Simulation summary

## Al3As2P (space group P3m1), on the lattice of Ga3PAs2
r2SCAN+D3(BJ) results
electron effective mass m*: 0.33 mₑ